GeH4 adsorbed on an amorphous Al2O3 surface carrying 7.2 F per nm², adsorbed as the whole molecule, 0.90 per square nanometre; r²SCAN+rVV10 (remark: one small patch, and a learned potential made the glass; the surface is metastable, as it has a lower form); shortest bond from adsorbate H to surface Al: 1.98 Å; largest change in Ge-H bond length on adsorption: 0.045 Å